Ag$_{4}$CoCuSn$_{2}$ (Pm, no. 6), superlattice with 2/2 periodicity; PET-OMat-S (machine-learned potential); enthalpy of formation: 0.11 eV per atom
HgZnSiSe$_{2}$S$_{2}$ (P$\bar{4}$, no. 81), superlattice with 2/2 periodicity; PBEsol; enthalpy of formation: -0.48 eV per atom
Mg$_{4}$ZnCdAs$_{4}$ (P$\bar{4}$m2, no. 115), superlattice with 1/1 periodicity; PET-OMat-S (machine-learned potential); enthalpy of formation: -0.38 eV per atom
PtSSe, two-dimensional crystal; rSCAN (remark: doubtful: it includes the strain energy of another functional's geometry); enthalpy of formation: -0.41 eV per atom
HfZrCN (P$\bar{6}$m2, no. 187), superlattice with 4/4 periodicity; r2SCAN (remark: doubtful: it includes the strain energy of another functional's geometry); enthalpy of formation: -1.41 eV per atom
HfTiWMoSi₄ (Pm), 2:2 superlattice; PBEsol; enthalpy of formation: -0.38 eV per atom
CsRbAu$_{2}$Te$_{2}$ (Pmm2, no. 25), superlattice with 1/1 periodicity; LDA (remark: doubtful: it includes the strain energy of another functional's geometry); enthalpy of formation: -0.64 eV per atom
La$_{2}$Y$_{2}$SbBi$_{3}$ (Pmm2, no. 25), superlattice with 2/2 periodicity; PET-OMAD-S+D3(BJ) (machine-learned potential); enthalpy of formation: -0.96 eV per atom
In$_{4}$Ga$_{2}$Sb$_{3}$As$_{3}$ (Pmn2$_{1}$, no. 31), superlattice with 2/2 periodicity; PET-OMat-S (machine-learned potential); enthalpy of formation: -0.17 eV per atom
TiNbTa$_{2}$Si$_{8}$ (C222, no. 21), superlattice with 2/2 periodicity; PET-OMAD-S (machine-learned potential); enthalpy of formation: -0.63 eV per atom
MnFe$_{3}$Pt$_{2}$Ni$_{2}$ (Amm2, no. 38); LDA (remark: doubtful: it includes the strain energy of another functional's geometry); enthalpy of formation: -0.02 eV per atom
PtNiSi$_{2}$ (Pmn2$_{1}$, no. 31); LDA (remark: doubtful: it includes the strain energy of another functional's geometry); enthalpy of formation: -0.63 eV per atom